DFT results

According to rVV10, CeHCl2 in P63/mmc has a net magnetic moment μ of 0.25 μB per atom.

At the r2SCAN level, KFeO6Cl in P312 shows a net magnetic moment μ of 0.22 μB per atom.

According to WC, L10 NiFe in P4/mmm (+1.5% uniaxial strain along [100]) has a net magnetic moment μ of 1.63 μB per atom. Experiment gives unstrained Fe0.5Ni0.5 (alloy, Fm-3m) a saturation moment per atom of 1.56 μB (single crystal, 300 K, disordered, volume magnetization).

According to WC, nickel in Pm-3n has a net magnetic moment μ of 0.59 μB per atom. Measurements on Ni (Fm-3m) find a saturation moment per atom of 0.6 μB (bulk).

According to PBEsol, TiTaO4 in I41md has a net magnetic moment μ of 0.13 μB per atom.

According to r2SCAN, Ca2CoO3 in Immm has a net magnetic moment μ of 0.17 μB per atom.

At the TM level, VGaF6 in R-3 (+2.25% biaxial strain in the (0001) plane) shows a net magnetic moment μ of 0.25 μB per atom.

According to PBEsol+SOC, ZrCrAu8 in P4/m has a net magnetic moment μ of 0.34 μB per atom.